compound; space group; case; functional; remark; result
W4Ag; I4/m; Cd substituting for Ag, 1 in 5; DFT-LDA; -; DOS near EF (about ±0.4 eV) 0.774 states/eV per atom
hexagonal BaCdOS; P6_3mc; (11-20) surface plane, 4.2 Å film; PBEsol+D3; doubtful: it includes the strain energy of another functional's geometry; surface energy γ 0.74 J m-2
W6IrAl; Pm-3; Sn substituting for Al, 1 in 4; r2SCAN meta-GGA; -; "unit-cell edge length a 5.006 Å; average distance from the impurity site to the 12 nearest atoms 2.855 Å; volume change per atom 1.008 %"
monoclinic Sr4Mg4GaSn3; Pm; -; r2SCAN meta-GGA; -; "mean separation ⟨d⟩ between tin and its 9 closest neighbors 3.263 Å; mean separation ⟨d⟩ between gallium and its 9 closest neighbors 3.199 Å"
orthorhombic Cr3CN; Cmcm; (110) surface plane, 7.9 Å film; HSE06 hybrid DFT; -; DOS near EF (about ±0.2 eV) 0.442 states/eV per atom
tetragonal V8Rh; I4/mmm; -; rev-vdW-DF2; -; DOS near EF (about ±0.4 eV) 1.161 states/eV per atom
cubic Pd13Te3; Fd-3m; Cl at the Te position (site 2 of 2), 1 in 6; PET-OMAD-S (machine-learned potential); -; substitution energy E_sub 1.88 eV
orthorhombic MgZrPt2; Cmcm; -; HSE06 hybrid DFT; -; DOS near EF (about ±0.4 eV) 0.461 states/eV per atom
orthorhombic magnesium tetraboride (MgB4); Pnma; Bi at the Mg position, 1 in 8; TM; doubtful: it includes the strain energy of another functional's geometry; substitution energy E_sub 4.17 eV
orthorhombic Pb4CdS5; Immm; (100) surface plane, 8.2 Å film; r2SCAN meta-GGA; doubtful: the cells may differ in a second way, such as a distortion that only some of them made, so their differences needn't come from the stated change; electron affinity (EA) 3.23 eV
VMo3Ga2C2; P3m1; neutral Ga-on-V antisite, 32-atom cell; HSE06 hybrid DFT; -; DOS near EF (about ±0.4 eV) 0.417 states/eV per atom
orthorhombic BaMnN3; Cmcm; (100) surface plane, 6.2 Å film; DFT (PBEsol); doubtful: the cells may differ in a second way, such as a distortion that only some of them made, so their differences needn't come from the stated change; "DOS near EF (about ±0.2 eV) 0.505 states/eV per atom; DOS spin polarization near EF -21.07 %; maximum local spin moment 0.532 μB"